DFT results

Calculations on antimony on the tin site (8-fold site) in BaPtSn3 [I4mm] (1 of 15 replaced) with DFT (PBEsol) yield a substitution energy of 0.1 eV.

Calculations on the (100) surface of UCuPO [P4/nmm] (5.6 Å film) with HSE06 hybrid DFT yield a net moment of 0.5 μB/atom.

With r2SCAN meta-GGA, we obtain for a neutral missing tellurium atom in CdHgTe2 [P3_121] (36-atom simulation cell, with respect to the elemental phases) a defect formation energy of 1.3 eV.

Calculations on the (100) surface of Mn2CrCGe [I4/mcm] (10.4 Å film) with HSE06 hybrid DFT yield a calculated band gap of 0.0 eV.

Calculations on AgSe3Ta [Cmcm] with MS-PBEl (remark: doubtful: it includes the strain energy of another functional's geometry) yield an energy of formation of -0.5 eV/atom.

Calculations on Al5IrNi2Rh2 [R3m] with HSE12s yield a density of states within about 0.2 eV of the Fermi level of 0.319 states/eV per atom.

Calculations on a neutral zinc-on-lanthanum antisite (12-fold site) in La3ScZn4 [P4/mmm] (32-atom host supercell) with HISS yield a density of states within about 0.4 eV of the Fermi level of 0.682 states/eV per atom.

Calculations on a neutral strontium-on-lithium antisite in Li2Se4SnSr [I-42m] (32-atom host supercell) with r2SCAN meta-GGA yield a mean outward shift of the defect site's first shell of neighbours of 0.172 Å and a largest shift of a host atom of 0.459 Å.